First-principles data

We ran r²SCAN+D4 on C4OS5 [No. 7] (8 GPa) and found that its hole effective mass (harmonic mean over directions) is 1.236 m_0.
When Ba3Ni2O6 [I4/mmm] is calculated with MACE-MPA-0 (machine-learned potential), the mean atomic volume is 15.9 Å³/atom.
We ran HISS on BaOsF6 [No. 148] and found that its maximum spin magnetic moment on a single atom is 1.274 μ_B.
We ran GW (G0W0 from PBE) on C2N2S [No. 61] and found that its calculated band gap is 6.69 eV.